At the r2SCAN level, La4Ag3Sn in I4/mmm shows a real permittivity ε′ at 633 nm of -5.2 and a dielectric loss factor ε″ at 633 nm wavelength of 15. According to r2SCAN, HfNiCuZn in F-43m has a real permittivity ε′ at 633 nm of -1.8 and a dielectric loss factor ε″ at 633 nm wavelength of 15. At the r2SCAN level, Rh2AuZn3 in Cmmm shows a real permittivity ε′ at 633 nm of -2.3 and a dielectric loss factor ε″ at 633 nm wavelength of 20. At the r2SCAN level, Co2IrSb6 in P-31m shows a real permittivity ε′ at 633 nm of 17 and a dielectric loss factor ε″ at 633 nm wavelength of 21. At the r2SCAN level, Ni2PtCu5 in I4/mmm shows a real permittivity ε′ at 633 nm of -9.8 and a dielectric loss factor ε″ at 633 nm wavelength of 18. At the r2SCAN level, Sc2NiZn16 in R3m shows a real permittivity ε′ at 633 nm of -0.62 and a dielectric loss factor ε″ at 633 nm wavelength of 21. According to r2SCAN, ZrTi2N4 in Cmcm has a real permittivity ε′ at 633 nm of 13 and a dielectric loss factor ε″ at 633 nm wavelength of 4.0. At the r2SCAN level, Mg4Pd2CuAu in R-3m shows a real permittivity ε′ at 633 nm of -11 and a dielectric loss factor ε″ at 633 nm wavelength of 6.4. At the r2SCAN level, SrMgIrO6 in P312 shows a real permittivity ε′ at 633 nm of 9.5 and a dielectric loss factor ε″ at 633 nm wavelength of 12. At the r2SCAN level, ScZn3 in Fm-3m shows a real permittivity ε′ at 633 nm of 2.2 and a dielectric loss factor ε″ at 633 nm wavelength of 23. According to r2SCAN+rVV10, Pt2Te2Se in R-3m has a real permittivity ε′ at 633 nm of -9.2 and a dielectric loss factor ε″ at 633 nm wavelength of 24. At the r2SCAN level, ScZrRuAl in P4mm shows a real permittivity ε′ at 633 nm of 11 and a dielectric loss factor ε″ at 633 nm wavelength of 30. According to r2SCAN, YbZn11 in I4_1/amd has a real permittivity ε′ at 633 nm of -8.9 and a dielectric loss factor ε″ at 633 nm wavelength of 46. At the r2SCAN level, Cu9Zn2Ga in P4/mmm shows a real permittivity ε′ at 633 nm of -13 and a dielectric loss factor ε″ at 633 nm wavelength of 4.1. At the r2SCAN level, CaAu4Zn6 in P-6m2 shows a real permittivity ε′ at 633 nm of -22 and a dielectric loss factor ε″ at 633 nm wavelength of 15. According to r2SCAN, SrAl8 in I4/mmm has a real permittivity ε′ at 633 nm of -32 and a dielectric loss factor ε″ at 633 nm wavelength of 37.